Simulation summary

[HSE06 ΔSCF on r2SCAN+rVV10 geometries] amorphous SiO2 with 4.1 OH per nm², C atom (in a molecule with no bond to the surface; bonded to H, 2 C and Mo; one of 12 alike) of intact adsorbed Mo(C6H6)2, coverage 0.69 per nm² (remark: not checked against measurements; one small patch, and a learned potential made the glass; the surface is metastable, as it has a lower form): core-level C 1s binding-energy shift (relative to C bonded to H, 2 C and Mo in gaseous Mo(C6H6)2) = 0.11 eV
[DFT-LDA] Te-doped polar orthorhombic HfO₂ (Pca2₁) with Te on 3.12% of cation sites, stress-free, single Hf₃₁TeO₆₄ special quasirandom structure, collective polarization reversal through the nonpolar tetragonal intermediate (remark: not checked against measurements): polarisation switching barrier = 82.5 meV per formula unit, reaction energy of polarization switching, E_final − E_initial, without dopant rearrangement = 0.1 meV per formula unit, ferroelectric polarization Ps along c, half of the total reversal 2P_s = 54.8 μC/cm²
[RPBE//rev-vdW-DF2] reaction Co(acac)2(g) + SiCl4(g) + 3 H2(g) → CoSi(s) + 2 CH2CCHCCH(g) + 4 HCl(g) + 4 H2O(g), acac: acetylacetonate (remark: this method missed its lab check, putting depositions too far uphill): E_elec(products) − E_elec(reactants) = 7.88 eV, Gibbs free energy of reaction at 200 °C and 1 bar partial pressure of each gas = 3.35 eV, Gibbs free energy of reaction at 300 °C and 1 bar partial pressure of each gas = 2.45 eV, Gibbs free energy of reaction at 400 °C and 1 bar partial pressure of each gas = 1.56 eV
[LAK + Landauer transport] Σ17(410)[001] STGB in fcc Cu (remark: the same calculation in r2SCAN missed its lab check): Sharvin-corrected specific resistance = 0.132 fΩ m², mean reflection coefficient for electrons = 13.0 %, ballistic Landauer conductance per unit area = 0.9852 ×10¹⁵ S/m²